First-principles data

crystal & space group & case & theory & room-temperature resistivity [micro-ohm cm] \\
\hline
Ru3Ir & Pmm2 & on the lattice of Ru3Ni & GGA-PBEsol & 5.2 \\
AlPdRh$_2$ & I4/mmm & at the lattice parameters of Rh$_2$PdSn & GGA-PBEsol & 73.3 \\